{"formula": "cubic LaYAgZn (110) surface", "sg": "F-43m, cubic", "case": "d_slab = 15.5 Å", "xc": "hybrid DFT (HSE06)", "remark": "doubtful: it includes the strain energy of another functional's geometry", "surface energy σ [J m⁻²]": 0.92}
{"formula": "MoRu7", "sg": "P-6m2", "case": "(11-20) surface, 6.8 Å film", "xc": "DFT (PBEsol)", "surface energy σ [J m⁻²]": 3.61}
{"formula": "trigonal PdNi3In6 (11-20) surface", "sg": "P3m1, trigonal", "case": "d_slab = 4.4 Å", "xc": "DFT (r2SCAN)", "surface energy σ [J m⁻²]": 1.00}
{"formula": "orthorhombic ZrMoSi (001) surface", "sg": "Pnma, orthorhombic", "case": "d_slab = 16.3 Å", "xc": "MACE-MPA-0 (machine-learned potential)", "surface energy σ [J m⁻²]": 2.50}
{"formula": "YNiZn3", "sg": "P21/m", "case": "(010) surface, 4.0 Å film", "xc": "PET-OMat-S (machine-learned potential)", "surface energy σ [J m⁻²]": 1.08}
{"formula": "Zn6Se5Te", "sg": "P31m", "case": "(10-10) surface, 18.1 Å film", "xc": "OFR2", "remark": "doubtful: it includes the strain energy of another functional's geometry", "surface energy σ [J m⁻²]": 0.37}
{"formula": "orthorhombic K2Ag2GeS4 (001) surface", "sg": "Fddd, orthorhombic", "case": "d_slab = 15.5 Å", "xc": "DFT (r2SCAN)", "surface energy σ [J m⁻²]": 0.23}
{"formula": "orthorhombic CaMg2Rh (010) surface", "sg": "Pnma, orthorhombic", "case": "d_slab = 3.9 Å", "xc": "DFT (r2SCAN)", "surface energy σ [J m⁻²]": 0.82}
{"formula": "tetragonal WPd5Cu4 (110) surface", "sg": "P4/mmm, tetragonal", "case": "d_slab = 7.9 Å", "xc": "DFT (r2SCAN)", "surface energy σ [J m⁻²]": 1.89}
{"formula": "monoclinic NbRh (010) surface", "sg": "P21/m, monoclinic", "case": "d_slab = 11.4 Å", "xc": "DFT (LDA)", "remark": "doubtful: it includes the strain energy of another functional's geometry", "surface energy σ [J m⁻²]": 2.64}
{"formula": "Cr2CoB2", "sg": "P4/mbm", "case": "(101) surface, 9.1 Å film", "xc": "SevenNet-l3i5 (machine-learned potential)", "surface energy σ [J m⁻²]": 3.79}
{"formula": "orthorhombic NbFe4B2 (100) surface", "sg": "Cmmm, orthorhombic", "case": "d_slab = 8.4 Å", "xc": "DFT (r2SCAN)", "remark": "doubtful: it includes the strain energy of another functional's geometry", "surface energy σ [J m⁻²]": 2.01}